Calculated properties

an optimally tuned hybrid (PBE-based) predicts that Rb2Te (R-3) has an optimally tuned short-range exact-exchange fraction of 44.4 % and a spread of the WF selected for tuning of 3.23 Å².
an optimally tuned hybrid (PBE-based) gives Ba2BiInTe5 (Cmc2_1) an optimally tuned short-range exact-exchange fraction of 28.1 % and a spread of the WF selected for tuning of 3.45 Å².
an optimally tuned hybrid (PBE-based) predicts that K5Th2F13 (Amm2) has an optimally tuned short-range exact-exchange fraction of 46.5 % and a spread of the WF selected for tuning of 0.95 Å².